formula  case  functional  remark  result
thermal ALD of Mo on Mo(110) from MoH2Cp2, then H2O  doses: 10 Pa for 2 s then 100 Pa for 10 s, with 5 s purges  a mean-field microkinetic model on RPBE//rev-vdW-DF2 (worse than guessing on published processes)  this model missed its lab check; the precursor already loosens a ligand as it lands; the model has no sink for the precursor's carbon, so any that stays limits growth; saturation is unsure, as dense layers rebuild the surface; no growth of Mo, with solid C favoured; that may be false, as this functional puts deposition too far uphill  net Mo GPC at 400 °C 0.086 atoms/nm²
thermal Mo(PF3)6/SiCl4/H2 ALD process for MoSi2 on the Si-terminated (10-11) face of hexagonal MoSi2  doses: 10 Pa for 2 s then 100 Pa for 10 s then 100 Pa for 10 s, with 5 s purges  a mean-field microkinetic model on rev-vdW-DF2 (worse than guessing on published processes)  this model missed its lab check; no growth of MoSi2; that may be false, as this functional puts deposition too far uphill  net Mo GPC at 400 °C 0.00 atoms/nm²; net Si GPC at 400 °C 0.00 atoms/nm²